{"formula": "VRu3P2", "sg": "Pmc21, no. 26", "xc": "DFT (r2SCAN)", "ρ × λ (worst axis) [×10⁻¹⁶ Ω m²]": 86.0}
{"formula": "ZrCrAl4", "sg": "Pmma, no. 51", "xc": "DFT (r2SCAN)", "ρ × λ (worst axis) [×10⁻¹⁶ Ω m²]": 56.7}
{"formula": "Zr2NbSi2", "sg": "P4/mbm, no. 127", "xc": "DFT (r2SCAN)", "ρ × λ (worst axis) [×10⁻¹⁶ Ω m²]": 22.2}
{"formula": "GdCoIn5", "sg": "P4/mmm, no. 123", "xc": "DFT (r2SCAN)", "ρ × λ (worst axis) [×10⁻¹⁶ Ω m²]": 29.8}
{"formula": "La2Y6Sc", "sg": "P-6m2", "xc": "DFT (r2SCAN)", "ρ × λ (worst axis) [×10⁻¹⁶ Ω m²]": 173, "degree of transport spin polarisation [%]": 1}
{"formula": "CaLa5Ag6", "sg": "Cmmm", "xc": "DFT (r2SCAN)", "ρ × λ (worst axis) [×10⁻¹⁶ Ω m²]": 20.8}
{"formula": "TiNi2Cu", "sg": "I4/mmm", "xc": "DFT (r2SCAN)", "ρ × λ (worst axis) [×10⁻¹⁶ Ω m²]": 15.0}
{"formula": "IrCu3", "sg": "P4/nmm, no. 129", "xc": "DFT (r2SCAN)", "ρ × λ (worst axis) [×10⁻¹⁶ Ω m²]": 15.1}
{"formula": "CaAu2Zn10", "sg": "Fmmm, no. 69", "xc": "DFT (r2SCAN)", "ρ × λ (worst axis) [×10⁻¹⁶ Ω m²]": 15.1}
{"formula": "Y3GeTe2", "sg": "C2/c, no. 15", "xc": "r²SCAN+rVV10", "ρ × λ (worst axis) [×10⁻¹⁶ Ω m²]": 30.2}
{"formula": "La3Pd4In2", "sg": "C2/m, no. 12", "xc": "DFT (r2SCAN)", "ρ × λ (worst axis) [×10⁻¹⁶ Ω m²]": 26.4}
{"formula": "Ti2Pd2Cu2InAl", "sg": "P-4m2, no. 115", "xc": "DFT (r2SCAN)", "ρ × λ (worst axis) [×10⁻¹⁶ Ω m²]": 20.3}
{"formula": "VNi4Pd2", "sg": "P1, no. 1", "xc": "DFT (r2SCAN)", "ρ × λ (worst axis) [×10⁻¹⁶ Ω m²]": 22.9, "degree of transport spin polarisation [%]": 28}
{"formula": "NbZn3Al3", "sg": "R-3m, no. 166", "xc": "DFT (r2SCAN)", "ρ × λ (worst axis) [×10⁻¹⁶ Ω m²]": 21.1}
{"formula": "La5Cu4Ag", "sg": "P4/mmm", "xc": "DFT (r2SCAN)", "ρ × λ (worst axis) [×10⁻¹⁶ Ω m²]": 15.6}
{"formula": "VRhGa", "sg": "P-62m, no. 189", "xc": "DFT (r2SCAN)", "ρ × λ (worst axis) [×10⁻¹⁶ Ω m²]": 58.9}